compound; symmetry; theory; result; observed
Cu8SrBa16Te7O48; P4/mmm; r2SCAN+U; "ρ_calc 6.66 g/cm3; energy relative to the most stable decomposition products 64 meV atom⁻¹; density of states at the Fermi level 0.09 per eV per atom"; -
Tl4SeCl2; I-42d; r2SCAN+rVV10; "ρ_calc 7.64 g/cm3; energy relative to the most stable decomposition products 34 meV atom⁻¹; cohesive energy E_c 2.95 eV per atom"; -
Cs2WO3F4; P-1; r2SCAN+rVV10; "ρ_calc 5.45 g/cm3; energy relative to the most stable decomposition products 65 meV atom⁻¹; cohesive energy E_c 4.80 eV per atom"; -
NiLi2O3; Fddd; r2SCAN+U; "ρ_calc 4.25 g/cm3; energy relative to the most stable decomposition products -43 meV atom⁻¹"; -
InBa3N3; P6_3/m; r2SCAN meta-GGA; "ρ_calc 5.60 g/cm3; energy relative to the most stable decomposition products 149 meV atom⁻¹; cohesive energy E_c 3.78 eV per atom"; -
zirconium disulfide; P2_1/m; r2SCAN+rVV10; "ρ_calc 4.36 g/cm3; energy relative to the most stable decomposition products 312 meV atom⁻¹; cohesive energy E_c 5.53 eV per atom; density of states at the Fermi level 0.29 per eV per atom"; "ZrS2 (P-3m1): cohesive energy = 5.98 eV per atom (heats of formation); ZrS2 (hexagonal, P-3m1): density = 3.87 g/cm³"
Al2BeSiN4; Pmn2_1; r2SCAN meta-GGA; "ρ_calc 3.25 g/cm3; energy relative to the most stable decomposition products 26 meV atom⁻¹; cohesive energy E_c 5.84 eV per atom"; -
Zr6Co5Bi6; P-4m2; r2SCAN meta-GGA; "ρ_calc 9.91 g/cm3; energy relative to the most stable decomposition products 42 meV atom⁻¹; cohesive energy E_c 4.59 eV per atom; density of states at the Fermi level 0.17 per eV per atom"; -
Hf5Sc3N8; R-3m; r2SCAN meta-GGA; "ρ_calc 10.30 g/cm3; energy relative to the most stable decomposition products 1 meV atom⁻¹; cohesive energy E_c 7.20 eV per atom; density of states at the Fermi level 0.23 per eV per atom"; -
CaMnO3; Pnma; r2SCAN meta-GGA; "ρ_calc 4.64 g/cm3; energy relative to the most stable decomposition products 5 meV atom⁻¹; cohesive energy E_c 5.39 eV per atom"; -
barium orthotitanate; P2_1/c; r2SCAN meta-GGA; "ρ_calc 5.16 g/cm3; energy relative to the most stable decomposition products -22 meV atom⁻¹; cohesive energy E_c 6.15 eV per atom"; density = 5.3 g/cm³ (pycnometric)
Al3BN4; I-42m; r2SCAN meta-GGA; "ρ_calc 3.34 g/cm3; energy relative to the most stable decomposition products 213 meV atom⁻¹; cohesive energy E_c 5.87 eV per atom"; -
BiAl4Sb3; Pmn2_1; r2SCAN+rVV10; "ρ_calc 4.75 g/cm3; energy relative to the most stable decomposition products 16 meV atom⁻¹; cohesive energy E_c 3.40 eV per atom"; -
ReW2La2SrN9; P3c1; r2SCAN meta-GGA; "ρ_calc 8.94 g/cm3; energy relative to the most stable decomposition products 49 meV atom⁻¹"; -
Al7Sc18N12; P-62m; r2SCAN meta-GGA; "ρ_calc 3.64 g/cm3; cohesive energy E_c 5.72 eV per atom; density of states at the Fermi level 0.283 per eV per atom"; -
SbTe2; P3m1; r2SCAN+D4; "ρ_calc 6.28 g/cm3; energy relative to the most stable decomposition products 15 meV atom⁻¹"; -